Calculated properties

Task: estimate the r2SCAN+rVV10 result for C9H13NO4 [P21].
Answer: number of electrons in occupied 2p states per C atom 2.6, VBM-referenced center of mass of the occupied C 2p partial DOS -4.99 eV, number of electrons in occupied 1s states per H atom 0.6, VBM-referenced center of mass of the occupied H 1s partial DOS -5.19 eV, number of electrons in occupied 2p states per O atom 4.4 and VBM-referenced center of mass of the occupied O 2p partial DOS -4.33 eV

Q: What does DFT-r2SCAN give for SrCa2Au [Pnma] (remark: elastically unstable)?
A: The C11 is 47.5 GPa, the C12 is 23.2 GPa, the C13 is 20.6 GPa, the C22 is 21.0 GPa, the C23 is 11.7 GPa and the C33 is 31.9 GPa.

Q: What does r2SCAN+rVV10 give for Cs2K2HgBi2 [R-3m, rhombohedral]?
A: The effective mass of electrons in the (001) plane is 0.27 m_e and the me* along c is 0.28 m_e.

Task: estimate the r2SCAN+rVV10 shifted to the HSE06 gap result for TlHfPS5 [P-1, triclinic].
Answer: photon energy at which the direct absorption coefficient reaches 1 μm⁻¹ 3.05 eV, calculated onset energy in excess of the band gap Eg 0.36 eV, photon energy at which the direct absorption coefficient reaches 10 μm⁻¹ 3.34 eV, direct contribution to the absorption coefficient at 589 nm 0.00 per μm and limiting efficiency of a 0.5-micrometre-thick solar cell based on the direct absorption spectrum 3.7 %

Task: estimate the r2SCAN+rVV10 result for Tl2(SeH)Cl [P21/m, monoclinic].
Answer: effective electron mass at 16° to the a* axis 0.28 m_e and electron effective mass perpendicular to that direction 0.33 m_e

Q: What does DFT-r2SCAN give for Hf2Ni2Pd2InAl [P-4m2]?
A: The density of states at the Fermi energy including spin-orbit interaction is 0.59 per eV per atom.

Task: estimate the DFT-r2SCAN result for NbWB3 [Cmcm].
Answer: density of states at the Fermi energy including spin-orbit interaction 0.31 per eV per atom and E_coh (SOC) 7.10 eV per atom

Q: What does r2SCAN shifted to the HSE06 gap give for SrTe2O6 [P312, trigonal]?
A: The RI (long-wavelength limit) is 2.06, the electronic dielectric constant is 4.24, the index of refraction at 589 nm is 2.14, the zero-frequency electronic birefringence Δn(0) is 0.166, the optical anisotropy Δn (589 nm) is 0.172 and the Vd is 16.

Task: estimate the DFT-r2SCAN result for Zr4TiRh5 [P4/mmm, tetragonal].
Answer: ⟨q_Bader⟩(Zr) 1.52 e, ⟨q_Bader⟩(Ti) 1.48 e and ⟨q_Bader⟩(Rh) -1.51 e

Q: What does r2SCAN+U+rVV10 give for Na2LiCrBr6 [R3, rhombohedral]?
A: The site-resolved magnetic moment (Cr) is 2.93 Bohr magnetons.

Q: What does r2SCAN+rVV10 give for SnBi2Se [P21/m, monoclinic]?
A: The CIELAB lightness is 78, the CIELAB a* is 1, the b* value is 1 and the C* value in CIELAB color space is 1.

Q: What does DFT-r2SCAN give for K2MgHF3 [Immm, orthorhombic]?
A: The average volume of potassium atoms by Bader partitioning is 18.9 Å^3, the average volume of magnesium atoms by Bader partitioning is 4.8 Å^3, the average volume of hydrogen atoms by Bader partitioning is 11.6 Å^3 and the average volume of fluorine atoms by Bader partitioning is 15.9 Å^3.